Calculated properties

We ran r²SCAN+SOC on SnHg2ZnTe4 (P3m1) and found that its ΔHf is -0.21 eV per atom.

We ran LDA on Co2PdSn4 (R-3m) and found that its ΔHf is -0.26 eV per atom.

We ran r2SCAN on BiAlPAs (P-4m2) and found that its ΔHf is -0.07 eV per atom.

When BeCdSn2Bi4 (I-4) is calculated with HSE06, the ΔHf is 0.11 eV per atom.